DFT results

A surface Hf atom (bonded to 6 O, and to O of the adsorbate; 1.9 Å below the adsorbate-free surface's top heavy atom) beside the adsorbed product of the step O-Hf(NEt2)3* + H2O → O-Hf(NEt2)2(OH)* + HNEt2 (earlier: Hf(NEt2)4 binds at O-H and loses NEt2 as HNEt2) on surface-hydroxylated m-HfO2(-111) (2.3 OH_t and 2.3 OH_br per nm²) (areal coverage of 0.76 per square nanometer) was studied in r²SCAN on r²SCAN+rVV10 geometries (remark: the product may have lower forms), where its ground-state q_Bader(Hf) equals 2.66 e and its Bader atomic charge q(Hf) in the core-hole final state, hole charge counted equals 2.81 e.